DFT results

GGA-PBEsol gives Sn₂CGe (R3m) (uniaxially strained by +1% along [11̄00]) a mean ε_trans of -0.276 %. GGA-PBE gives In₂SrSbP (P6₃mc) (uniaxially strained by +1.5% along [0001]) a mean ε_trans of -0.355 %. GGA-PBEsol predicts that Ca3Ag3P2As (P-6) (-1% uniaxial strain along [1-100]) has a mean ε_trans of 0.269 %. PBE+D3(BJ) predicts that t-Te (uniaxially strained by -0.8% along [112̄0]) has a mean ε_trans of 0.221 %. GGA-PBEsol gives Zn₁₇Y₂ (R3̄m) (uniaxially strained by -1.2% along [0001]) a mean ε_trans of 0.235 %. GGA-PBE predicts that ordered Hf₀.₅Zr₀.₅N (P4/mmm) (uniaxially strained by -1% along [110]) has a mean ε_trans of 0.177 %. GGA-PBEsol predicts that Cs₂GeCl₃I₃ (R3m) (uniaxially strained by +0.75% along [0001]) has a mean ε_trans of -0.114 %. GGA-PBE gives TaO2F (P4/mmm) (-1.2% uniaxial strain along [001]) a mean ε_trans of 0.047 %.